{"compound": "low-density amorphous structure of InGaZnO4 at 5.24 grams per cubic centimetre", "system": "O atom (neighbours Zn at 2.01 Å (which has 4 O), Zn at 2.01 Å (4 O), In at 2.15 Å (6 O), In at 2.24 Å (6 O); 2.38 Å from the defect) at an O vacancy (charge +2; the missing O was bonded to 2 In and 1 Zn; nearest metals In at 2.0 Å, In at 2.1 Å, Zn at 2.3 Å, Ga at 3.1 Å and Zn at 3.2 Å), broadening width 1 eV, energies corrected to reproduce the experimental peak in ZnO", "method": "LAK with a full core hole on r2SCAN geometries", "remark": "not checked against measurements; a learned potential made the glass; includes a lasting rearrangement of the glass", "peak cross-section of the O K-edge absorption (1st of 2 peaks) [Mb]": 1.19, "peak cross-section of the O K-edge absorption (2nd of 2 peaks) [Mb]": 0.77}
{"compound": "non-crystalline In–Ga–Zn oxide with [In]:[Ga]:[Zn] = 1:3:6", "system": "O atom (neighbours Ga at 1.84 Å (which has 4 O), Zn at 1.89 Å (3 O), In at 2.06 Å (5 O); 2.56 Å from the defect) at an O vacancy (charge +2; the missing O was bonded to 1 In and 3 Zn; nearest metals Zn at 2.2 Å, In at 2.4 Å, Zn at 2.8 Å, Ga at 3.0 Å and Zn at 3.0 Å), broadening width 1 eV, energies corrected to reproduce the experimental peak in ZnO", "method": "r2SCAN with a full core hole", "remark": "not checked against measurements; a learned potential made the glass", "peak cross-section of the O K-edge absorption (1st of 3 peaks) [Mb]": 1.15, "peak cross-section of the O K-edge absorption (2nd of 3 peaks) [Mb]": 0.80, "peak cross-section of the O K-edge absorption (3rd of 3 peaks) [Mb]": 0.50}